Simulation summary

DFT-LDA gives MoReTe4 (Cm, monoclinic) (shear strain of +2.25% between the [010] and [100] directions) a density of states within about 0.2 eV of the Fermi level of 0.445 states/eV per atom.
r2SCAN meta-GGA predicts that Nb2CN (Pmm2, orthorhombic) (ε_biax = +2% in the (100) plane) has a density of states within about 0.2 eV of the Fermi level of 0.558 states/eV per atom, a mean Fermi velocity of 3.620 10⁵ m/s, an energy relative to the unstrained cell of 18.72 meV/atom and a mean in-plane stress, positive in tension of 12.84 GPa.
WC gives LaRu2P2 (I4/mmm, tetragonal) (ε_biax = +1.2% in the (110) plane) a density of states within about 0.2 eV of the Fermi level of 0.502 states/eV per atom, an energy relative to the unstrained cell of 4.201 meV/atom and a mean in-plane stress, positive in tension of 3.083 GPa.
LAK gives Ni3In2Sb2 (C2/m, monoclinic) (shear strain of +4.5% between the [100] and [010] directions) a density of states within about 0.2 eV of the Fermi level of 0.437 states/eV per atom.
SCAN gives HfWN2 (P-6m2, hexagonal) (at a pressure of 4 GPa) a density of states within about 0.2 eV of the Fermi level of 0.202 states/eV per atom and a mean Fermi velocity of 2.909 10⁵ m/s.
DFT (PBE) predicts that Sr2NbTiO6 (P4/mmm) (+1% uniaxial strain along [001]) has a density of states within about 0.2 eV of the Fermi level of 0.205 states/eV per atom, an energy relative to the unstrained cell of 1.103 meV/atom and a uniaxial stress, positive in tension of 2.719 GPa.
DFT (PBE) predicts that TaVS5 (Pm, monoclinic) (at a pressure of 10 GPa) has a density of states within about 0.2 eV of the Fermi level of 0.520 states/eV per atom.
DFT (PBEsol) gives MoAl2 (P4/mmm, tetragonal) a density of states within about 0.2 eV of the Fermi level of 0.492 states/eV per atom and a mean Fermi velocity of 4.279 10⁵ m/s.
r²SCAN+SOC gives YRu2P2 (I4/mmm) (+2% uniaxial strain along [001]) a density of states within about 0.2 eV of the Fermi level of 0.346 states/eV per atom, an energy relative to the unstrained cell of 3.482 meV/atom and a uniaxial stress, positive in tension of 3.457 GPa.
DFT (PBEsol) gives Li4BaMgSi2 (Pmm2, orthorhombic) (ε_biax = -1.2% in the (100) plane) (remark: doubtful: the average over energy may be far from the value at the Fermi level itself, and can even change the other way) a density of states within about 0.2 eV of the Fermi level of 0.160 states/eV per atom.
r2SCAN meta-GGA predicts that Cr4TiVC4 (C2/m, monoclinic) (in the Cr4HfVC4 lattice) has a density of states within about 0.2 eV of the Fermi level of 0.767 states/eV per atom, a spin polarisation near the Fermi level of 46.04 % and a largest spin moment on one atom of 1.380 μB.
PBE+D3(BJ) gives InSb3Te6 (Cm) (+3.6% shear strain between [001] and [010]) a density of states within about 0.2 eV of the Fermi level of 0.104 states/eV per atom, an energy relative to the unstrained cell of 2.610 meV/atom and a shear stress of 0.746 GPa.